Calculated properties

PbBe3S3Se (P3m1)
functional: r²SCAN+SOC
formation energy: -0.8 eV per atom